First-principles data

SevenNet-l3i5 (machine-learned potential) run on MgCdSn2Se4 (Cmmm), -0.8% uniaxial strain along [001] finished: mean atomic volume = 24.9 Å³ per atom
PBE run on Al4CdMgO8 (F-43m, cubic) (remark: doubtful) finished: hole effective mass (harmonic mean over directions) = 1.070 mₑ
r²SCAN run on CCu3Hg (Pm-3m, cubic), (001) in-plane biaxial strain of +1.2% (remark: doubtful) finished: electronic density of states near the Fermi level (within about 0.2 eV) = 0.292 states/eV per atom
PBEsol run on B2 MnPt (remark: not the ground state; doubtful) finished: ΔEf = -0.21 eV atom⁻¹
MACE-MPA-0 (machine-learned potential) run on C, freestanding sheet, uniaxially strained in-plane by +0.5%, normal to a shortest lattice vector finished: lowest zone-center optical phonon frequency (negative if imaginary) = 711.4 1/cm
TPSS run on C2GeSi11 (R3m, rhombohedral) finished: electronic density of states near the Fermi level (within about 0.4 eV) = 0.105 states/eV per atom
rev-vdW-DF2 run on AlBN3Y (P3m1, trigonal) finished: crystallographic density Dx = 4.377 g/cm3, mean NN distance = 1.846 angstrom, a = 3.070 angstrom, c-axis lattice parameter = 15.68 angstrom, mean Y-site bond distance (CN = 3) = 2.132 angstrom
PBE run on Ge2SeSn4Te5 (P3m1, trigonal), (0001) in-plane biaxial strain of -1.5% finished: calculated min. direct gap = 0.374 eV
PBE run on ClO4Tl (F-43m, cubic), (001) in-plane biaxial strain of +3% finished: electron effective mass = 0.82 mₑ
HSE06 run on Al2As4Ga3Sb (R3m, rhombohedral) finished: calculated min. direct gap = 0.634 eV
PET-OMAD-S (machine-learned potential) run on InYSc2N4 (Pmm2) finished: ΔEf = -1.37 eV atom⁻¹
PBE run on GeSn (I-4m2, tetragonal), (110) in-plane biaxial strain of -0.5% finished: a = 5.549 angstrom, c-axis lattice parameter = 3.066 angstrom, crystallographic density Dx = 6.733 g/cm3, mean NN distance = 2.878 angstrom, minimum first-shell coordination distance d_min of Ge = 2.878 angstrom, maximum distance from Ge to its first-shell neighbors = 3.066 angstrom